First-principles data

With ωB97M-V//PBE0-D3(BJ) in PySCF, we obtain for the gas-phase reaction Mg(NEtMe)2 → MgH(NEtMe) + MeN=CHMe (remark: not checked against measurements) a reaction enthalpy at 298 K of 119.7 kJ/mol.